Calculated properties

DLPNO-CCSD(T)/CBS//B3LYP-D4 plus ωB97M-V/SMD solvation run on the aqueous reaction H2O + Y(OH)2(OYF(OH)(H2O))(H2O) → YF(OH)2(H2O) + Y(OH)3(H2O), undissociated molecules at 1 mol/L in pure water, no explicit solvent (remark: checked against only a few measurements) finished: Gibbs energy of reaction at 25 °C = 39.9 kJ/mol
r²SCAN run on Pca2₁ HfO2 with 3.12% Mn on cation sites, compensated by vacancies on 1.56% of O sites, stress-free, one quasi-random Hf31MnO63 cell, uniform polarization reversal through the tetragonal structure (remark: the same calculation in r2SCAN+rVV10 missed its lab check; real films switch at far lower fields) finished: intrinsic coercive field from the path's steepest slope (forward) = 16.4 MV/cm, intrinsic coercive field from the path's steepest slope (backward) = 14.0 MV/cm